Compound, Space group, Method, Remark, Result
AgReS4, I41/amd, SCAN, -, calculated E_g (direct) 1.397 eV
LiGaC, P63/mmc, GGA-PBE, doubtful, c33 59.35 GPa